DFT results

At the DFT-PBEsol level, Sc-site Au in L12 Al3Sc (remark: not checked against measurements) shows a change in formation energy at a hydrostatic volume change of -1.5% of 27 meV, a change in formation energy at a hydrostatic volume change of +1.5% of -30 meV, a change in formation energy at -2% biaxial strain in the (001) plane in the most favourable orientation of 6 meV, a change in formation energy at +2% biaxial strain in the (001) plane in the most favourable orientation of -106 meV, a change in formation energy at -1% strain under uniaxial stress along [100] in the most favourable orientation of 2 meV and a change in formation energy at +1% strain under uniaxial stress along [100] in the most favourable orientation of -29 meV.
At the r²SCAN + harmonic transition-state theory level, a Si dangling bond (backed by two Si and one O) near the interface of HfO2/SiO2 on Si(001) (0.6 Å into the Si from interface 1, the upper (001) face of Si against SiO2, total charge 0, reaction: Si-Cl + H2O → Si-OH + HCl) (remark: one path at one site in one model; the bonds that change differ from those named; only H's modes are counted, with one too many at the saddle; no tunnelling; not checked against measurements) shows a kinetic isotope effect on the forward rate, hydrogen over deuterium (at 125 °C) of 2.6, a kinetic isotope effect on the forward rate, hydrogen over deuterium (at 400 °C) of 1.7, a kinetic isotope effect on the reverse rate, hydrogen over deuterium (at 125 °C) of 1.1 and a kinetic isotope effect on the reverse rate, hydrogen over deuterium (at 400 °C) of 1.1.
According to r²SCAN+rVV10, the reaction Y-O + H2O → Y-OH + H-O of one molecule with one Y-O bond in non-crystalline Y2Si2O7 (at one 2.26 Å bond picked for a low product, with the attacked Y bonded to 8 O, and the leaving O to 1 Si and 2 Y at angles of 98° and 141° to the bond, at the transition state) (remark: a learned potential made the glass; other bonds change too; the attacked bond doesn't fully break; a higher saddle may lie on the way) has a Bader charge of the attacked Y of 2.32 e, a Bader charge of the leaving O of -1.52 e, a Bader charge of the molecule's O of -1.33 e and a Bader charge of the transferred H of 0.63 e.
At the r²SCAN+rVV10 level, CO2 adsorbed on bare W(110) (coverage 0.88 per nm², intact) (remark: at best metastable, as a reacted form is lower in r2SCAN+rVV10) shows a shortest bond from adsorbate C to surface W of 2.10 Å, a shortest bond from adsorbate O to surface W of 2.10 Å and a largest change in C-O bond length on adsorption of 0.234 Å.
According to r²SCAN+rVV10, the reaction Sc(NMe2)* + F* + HNMe2(g) → Sc(NMe2)2* + HF(g) at a top Sc atom (originally bonded to 5 F) on 5-fold site on the ScF3(100) surface (1.62 nm² surface cell) (remark: not checked against measurements; a state may be metastable) has a reaction energy of the ligand's uptake of 1.53 eV.
At the r²SCAN with semicore states level, an O atom (bonded to 3 In and 1 Zn at 1.96 to 2.27 Å) in amorphous In-Ga-Zn-O (In:Ga:Zn = 1:1:2) (pristine, quenched model 3) (remark: such values missed their lab check; a learned potential made the glass; the sign means little, as η is near 1) shows a quadrupole coupling C_Q of ¹⁷O of -1.46 MHz.
According to ωB97M-V/SMD//B3LYP-D4, the aqueous oxidation of the Si-H bond of Si(SiH3)(NH2)(OH)-H (a cluster model of silicon with nitrogen) by H2O2 (microsolvated by 3 additional H2O, c(etchant) = 1 mol/L, oxidation in multiple steps) (remark: this method missed its lab check; probably too high, as this functional overestimates saddles with a long O-O bond) has an electronic energy of the third transition state relative to the separated reactants (H-O forms, Si-H breaks, O-O breaks and 2 H transfers) of 16.8 kJ/mol.
According to DFT-PBEsol, beryllium-doped tetragonal HfO2 (space group P42/nmc) with Be on 3.12% of its cation sites and compensating vacancies on 1.56% of its O sites (stress-free, Hf31BeO63 SQS supercell, one configuration) (remark: the same calculation in r2SCAN+rVV10 missed its lab check; the tetragonal cell is distorted, and is tetragonal only on average) has an energy relative to the polar Pca21 phase of 27.7 meV per formula unit.